amorphous indium-zinc oxide (1:3 In:Zn), O atom (bonded to 2 In and 2 Zn at 1.96 to 2.31 Å), defect-free, quenched sample 1 by HSE06 on r²SCAN geometries (remark: such values missed their lab check; a learned potential made the glass) => ¹⁷O quadrupolar coupling constant C_Q -1.60 MHz